First-principles data

1. In-doped diamond (Fd-3m) with [In] = 2.8×10²¹ cm⁻³ (1.56 at.% on C sites), periodic neutral impurities, r2SCAN lattice of the undoped host, spin-orbit coupling neglected: LAK on r2SCAN geometries (remark: not checked against measurements; the valence band edge is ill-defined) calculated mean energy of the majority-spin In p level in the gap (above the valence band edge) 0.44 eV, calculated bottom of the majority-spin In p level in the gap (above the valence band edge) 0.05 eV, calculated top of the majority-spin In p level in the gap (above the valence band edge) 0.80 eV, filling of the majority-spin In p level in the gap 100 %, share on In of the majority-spin In p level in the gap 27 %